We ran rigid-ion Morse (force field) on BaZrSi2O7 (C2) and found that its isotropic shear modulus μ (Hill approximation) is 65.22 GPa, its polycrystalline Young's modulus (Hill) is 167.9 GPa, its isotropic Poisson ratio (VRH) is 0.287, its polycrystalline longitudinal elastic wave velocity v_l is 7.010 km s⁻¹, its isotropic aggregate V_S is 3.829 km s⁻¹ and its θ_D^el is 534.4 K. We ran PET-MAD-S 1.6 (machine-learned potential) on NaTlSeS2 (Cc) and found that its E_form is -0.55 eV per atom.